Simulation summary

Calculations on GeSiC in P3m1, trigonal (-1% uniaxial strain along [0001]) with DFT (r2SCAN) yield an average Poisson strain of 0.306 %.
With DFT (r2SCAN), we obtain for TiAs (titanium arsenide) in P6_3/mmc, hexagonal (+3% uniaxial strain along [11-20]) an average Poisson strain of -0.799 %.
With DFT (r2SCAN), we obtain for SrPdAuSi2 in I-4m2, tetragonal (+1.2% uniaxial strain along [110]) an average Poisson strain of -0.411 %.
With hybrid DFT (HSE06), we obtain for Cd5S3Se2 in I-4m2, tetragonal (+1% uniaxial strain along [001]) an average Poisson strain of -0.409 %.